HSE06 run on Zn5MgS4Se2 (space group P3m1, #156), at 4 gigapascals finished: a = 3.848 Å, unit-cell parameter c = 19.01 Å, ρ_calc = 4.340 g/cc, mean nearest-neighbour distance = 2.342 Å, shortest Mg–neighbor distance in the first coordination shell = 2.404 Å, maximum first-shell Mg–neighbour separation r_max = 2.449 Å
r2SCAN run on Mg3BN3 (space group P4/mmm, #123), -0.75% biaxial strain parallel to (100) finished: lowest ω_opt(Γ) (< 0 if imaginary) = 150.1 1/cm